When a substitutional Ag impurity at the Cu site (Ag_Cu) in Ti3Co2Cu3 (space group P-62m) (1 in every 9 substituted) is calculated with r2SCAN+SOC, the near-Fermi-level density of states (DOS, window half-width ≈ 0.4 eV) is 0.621 states/eV per atom.